First-principles data

When NaCaRhCl6 (space group P-31c, No. 163) is calculated with r²SCAN+rVV10, the mean atoms-in-molecules (AIM) charge on Na is 0.89 e, the mean atoms-in-molecules (AIM) charge on Ca is 1.60 e, the mean atoms-in-molecules (AIM) charge on Rh is 1.04 e and the mean atoms-in-molecules (AIM) charge on Cl is -0.59 e.
When AgSe3I (space group Pmna) is calculated with hybrid DFT (HSE06), the computed band gap is 2.21 eV.
When C12H7CuN6O2 (space group P21, No. 4) is calculated with r²SCAN+rVV10, the electric field gradient V_zz at Cu is 1.20 ×10²¹ V/m², the electric field gradient asymmetry η at the copper nucleus is 0.65, the absolute value of the nuclear quadrupole coupling constant of copper is 6.38 MHz and the highest Cu NQR frequency is 3.41 MHz.
We ran DFT (r2SCAN) on W3Ga (space group Pm-3n) and found that its mean atoms-in-molecules (AIM) charge on W is 0.04 e and its mean atoms-in-molecules (AIM) charge on Ga is -0.12 e.
We ran DFT (r2SCAN) on Sc4S3 (space group Cmmm, No. 65) and found that its interband part of Im ε(ω) at a photon energy of 3 eV is 4.3 and its interband part of Im ε(ω) at a photon energy of 5 eV is 4.8.
When Y2FeAlO6 (space group P21/c, No. 14) is calculated with r²SCAN+U, the computed band gap is 2.77 eV.
When C10H10Cl2CuN2 (space group P21/c, No. 14) is calculated with r²SCAN+rVV10 shifted to the HSE06 gap, the energy at which direct absorption first reaches 1 per micrometre is 3.47 eV, the computed absorption onset energy minus bandgap is 0.04 eV, the energy at which direct absorption first reaches 10 per micrometre is 5.22 eV, the direct-transition absorption coefficient α(589 nm) is 0.00 per μm and the theoretical maximum power conversion efficiency of a 0.5 μm thick solar cell from direct absorption is 0.8 %.
We ran DFT (r2SCAN) on Ti3PdN (space group Imma, No. 74) and found that its product of resistivity and electron mean free path along the least favourable axis is 30.6 ×10⁻¹⁶ Ω m².
When Ba2Cu2ZrS5 (space group C2/m) is calculated with DFT (r2SCAN), the electric field gradient V_zz at Ba is -8.44 ×10²¹ V/m², the electric field gradient asymmetry η at the barium nucleus is 0.46, the absolute value of the nuclear quadrupole coupling constant of barium is 48.2 MHz, the highest Ba NQR frequency is 24.9 MHz, the electric field gradient V_zz at Cu is 1.96 ×10²¹ V/m² and the electric field gradient asymmetry η at the copper nucleus is 0.23.
When Bi2Cu2InO4Se2 (space group I4/mmm, No. 139) is calculated with r²SCAN+rVV10, the unscreened free-electron (Drude) plasma energy is 1.88 eV, the lowest principal unscreened plasma frequency is 0.29 eV, the lowest-energy plasmon is 1.16 eV, the width of the transparency window above the plasmon is 0.80 eV, the solar energy absorption of an opaque layer is 71 % and the visible light transmittance of a 10 nm film is 73 %.
We ran DFT (r2SCAN) on Y2GaSn (space group P21/m, No. 11) and found that its mean atoms-in-molecules (AIM) charge on Y is 1.55 e, its mean atoms-in-molecules (AIM) charge on Ga is -1.47 e and its mean atoms-in-molecules (AIM) charge on Sn is -1.63 e.
When La5Ru2Sb (space group I4/mcm) is calculated with DFT (r2SCAN), the computed band gap is 0.00 eV.
When Co2AlO4 (space group Imma, No. 74) is calculated with r²SCAN+U, the E(VB) − E(VB−1) in the spin channel of the valence-band maximum is 0.01 eV.
When Hf2Co2In (space group Immm, No. 71) is calculated with DFT (r2SCAN), the intensity reflection coefficient at 450 nm is 50 %, the intensity reflection coefficient at 550 nm is 51 %, the intensity reflection coefficient at 633 nm is 54 % and the intensity reflection coefficient at 650 nm is 55 %.
When Fe2Rh9Pd (space group P4/mmm, No. 123) is calculated with DFT (r2SCAN), the largest magnetic moment from the spin density integrated over an atomic sphere is 3.37 μB.
We ran r²SCAN+rVV10 on LiSO3F (lithium fluorosulfonate) (space group C2/m, No. 12) and found that its mean atoms-in-molecules (AIM) charge on Li is 0.92 e, its mean atoms-in-molecules (AIM) charge on S is 4.11 e, its mean atoms-in-molecules (AIM) charge on O is -1.43 e and its mean atoms-in-molecules (AIM) charge on F is -0.74 e.